Formula  Space group  System  Functional  Remark  Result
CoSi₂-on-CoSi₂(111) thermal ALD (Si-terminated starting surface, Co(CO)₃(NO) pulse then SiH₃N(CH₃)₂ pulse)  -  doses: 10 Pa for 2 s then 100 Pa for 10 s, with 5 s purges  a mean-field microkinetic model on rev-vdW-DF2 (worse than guessing on published processes)  this model missed its lab check; the model has no sink for the precursor's carbon, so any that stays limits growth; saturation is unsure, as dense layers rebuild the surface; no growth of CoSi2, with solid Si3N4 favoured; that may be false, as this functional puts deposition too far uphill; not yet steady  net number of Co atoms deposited per unit area per cycle at 200 °C 0.0069 atoms/nm²; net number of Si atoms deposited per unit area per cycle at 200 °C 0.014 atoms/nm²; net number of Co atoms deposited per unit area per cycle at 400 °C 0.046 atoms/nm²; net number of Si atoms deposited per unit area per cycle at 400 °C 0.091 atoms/nm²
gas-phase ion-pair dissociation e⁻ + MoO₂ClBr → MoOClBr⁺ + O⁻ + e⁻  -  -  r2SCAN-D4//ωB97X-D3(BJ)  not checked against measurements  minimum energy thermochemically required for the reaction at 0 K 13.74 eV
low-density a-InGaZnO₄ (ρ = 5.53 g/cm³)  -  O atom (bonded to 2 In and 1 Ga; 2.69 Å from the defect) at an O vacancy holding one H (charge -1; as H on metal; the missing O was bonded to 3 In and 1 Zn; nearest metals In at 1.7 Å, Zn at 2.0 Å, In at 2.5 Å, In at 2.7 Å and In at 2.8 Å)  r²SCAN  not checked against measurements; a learned potential made the glass; it may ionize in a larger cell; metals trap two of the electrons, and in HSE06 such forms are almost never as stable as charge +1; without the cell's charged background, about 0.2 eV higher per unit of positive charge; with the core hole its sign may differ  O 1s XPS binding energy shift (initial-state approximation) referenced to the mean of all O sites in the defect-free film -0.06 eV; initial-state oxygen 1s core-electron binding energy minus that of the same atom without the defect -0.03 eV
monoclinic (P21/c) HfO2 with Lu on 12.5% of the cation sites and compensating vacancies on 3.12% of the O sites  -  stress-free, one quasi-random Hf28Lu4O62 cell  GGA-PBEsol  not checked against measurements  E − E_Pca2_1 -42.7 meV per formula unit
a free-standing (001) film of 8 cation layers cut from anatase (I41/amd) TiO2  -  bare  one-shot HSE06 on r2SCAN+rVV10 orbitals and geometries  not checked against measurements; one-shot gaps come out too wide in this compound; the k-mesh can miss a band edge  Eea averaged over the two sides 3.84 eV; calculated band-gap energy (counting any surface states) 3.67 eV
Pca2₁ ZrO₂ with 6.25% Gd on cation sites, compensated by vacancies on 1.56% of O sites  -  epitaxially strained to the (001) plane of the polar phase at +3% biaxial strain, in its own lowest-energy orientation, single Zr₃₀Gd₂O₆₃ SQS  HSE06 on r2SCAN+rVV10 geometries  not checked against measurements; 4f levels left out  top of the occupied states relative to that of the polar orthorhombic Pca2_1 film, anion-aligned -0.02 eV; CBO with respect to the polar Pca21 film, aligned at the anions 0.03 eV
helium–rubidium neutral-atom pair in isolation  -  zero of energy at infinitely separated atoms, lowest electronic state obtained  scalar-relativistic PBE0  not checked against measurements  V(r = 0.7 Å) 76.79 eV; V(r = 0.8 Å) 51.17 eV; V(r = 0.9 Å) 35.66 eV; V(r = 1 Å) 25.49 eV; V(r = 1.1 Å) 18.40 eV; V(r = 1.2 Å) 13.28 eV
gas-phase reaction AlHMe2 + HF → AlMe2F + H2  -  -  PBE0-D3(BJ)//ωB97M-V  not checked against measurements; the reactants first form a complex; the barrier from the reactants' complex may be much higher  single-step enthalpy barrier at 298 K from separated reactants -44.5 kJ mol⁻¹
Ta3N5  Cmcm  Ni on Ta's site, on the 8f site with 6 N neighbours at a mean 2.09 Å, with the pure elements as reservoirs  rev-vdW-DF2 with HSE06 band edges  not checked against measurements  defect formation energy at mid-gap 6.47 eV; energetically most favorable charge state, Fermi level halfway between VBM and CBM -1 e
OH-terminated amorphous HfO₂ (6.7 OH nm⁻²)  -  tricarbonyl(trimethylenemethane)ruthenium adsorbed on a full inhibitor layer of 3-hexyne (bound by hexyne + H* → C6H11*; 2.5 per nm²), less one molecule per cell,, supercell area 1.19 nm², p_gas = 10 Pa  transition-state theory on rev-vdW-DF2//r2SCAN+rVV10  not checked against measurements; one patch of a glass that a learned potential made; with estimated vibrations  lg θeq for molecular adsorption at 250 °C, with no reactions considered -7.9
Al(CH₃)ClI surface species on an Al₃Ti(110) slab with aluminum termination  -  -  r2SCAN+rVV10//rev-vdW-DF2  the same calculation in rev-vdW-DF2 missed its lab check; some starts fell apart, so it may be short-lived  energy of adsorption (negative = exothermic) -1.99 eV; formation energy relative to Al(s), CH₄(g), HCl(g), HI(g) and H₂(g) -3.42 eV
silicon carbide  F4̄3m  Sn substituting for Si at an extrinsic stacking fault (ESF) on (111), in the q = 0 charge state  PBEsol on r2SCAN geometries  not checked against measurements  ΔE_seg (site adjacent to the fault plane, nearest position, negative = segregation favored) 0.014 eV; ΔE_seg (most favorable site near the fault, negative = segregation favored) -0.037 eV
fluorinated β-Ga2O3(010), with 11.6 F per nm²  -  ligand transfer F* + BCl3 → Cl* + BFCl2, which hands Cl to a top Ga atom (originally bonded to 3 F and 2 O; already with 2 Cl in place of as many F), 1.37 nm² cell  HSE06-D3(BJ)//r2SCAN+rVV10  not checked against measurements; the ligand ends on another atom; the surface is metastable, as it has a lower form  ΔEr from isolated reactants to desorbed products -0.99 eV
Si-terminated NiSi₂(111) slab with Ru substituted at one Si site 3.0 Å below the surface  -  relaxed Ru position: off-site  RPBE on rescaled rev-vdW-DF2 geometries  the same calculation in rev-vdW-DF2 missed its lab check on pure metals  ΔE_sub (Ru from Ru(s), Si to Si(s)) 0.20 eV; ΔE_seg (this site minus the equivalent site at 4.6 Å depth) 0.15 eV
gaseous CoCl2(NH3)  -  name: amminedichlorocobalt  r2SCAN-D4//ωB97X-D3(BJ)  not checked against measurements  vertical IE 8.76 eV; IP_ad 8.54 eV; vertical EA 1.40 eV; adiabatic electron affinity (anion is a weakly bound complex of fragments) 1.67 eV; VDE of the anionic complex of weakly interacting fragments 2.84 eV
molecular O₂ trapped interstitially in an amorphous In/Ga/Zn oxide, In:Ga:Zn = 10:1:1  -  at a site beside a void where it rests at charge 0 as a triplet O2 molecule, with O bonded to In at 2.54 Å, and O bonded to Zn at 2.39 Å, Fermi level at the conduction band minimum, against O2 gas  DD-PBE0  a learned potential made the glass; not checked against measurements, and a related check on crystals missed; without dispersion; one site in one model  energy of formation for charge state 0 1.39 eV; energy of formation for charge state -1 0.36 eV; energy of formation for charge state -2 -0.09 eV